the gas-phase dissociative ionization e⁻ + BMe2(NEt2) → BMe2 + NEt2⁺ (rearranged) + 2 e⁻ | B2GP-PLYP-D3(BJ)//ωB97X-D3(BJ) (remark: not checked against measurements) | thermodynamic threshold energy at 0 K 10.29 eV
gas-phase dissociative electron attachment e⁻ + nPrSH → CH2CH2SH⁻ (as loosely held pieces) + CH3, parent molecule: 1-propanethiol | PBE0-D3(BJ)//ωB97X-D3(BJ) (remark: not checked against measurements) | thermodynamic threshold energy at 0 K 1.86 eV